Computed values

Ti2CoCu3Al2 (space group No. 6), neutral Co_Cu center (next to 3 Al, 2 Co, 2 Cu and 2 Ti), 32-atom cell, from the pure elements by LDA (remark: doubtful: it includes the strain energy of another functional's geometry) => formation energy -0.16 eV
HfSi2C3 (space group Imm2) by PBEsol => compression modulus 191 GPa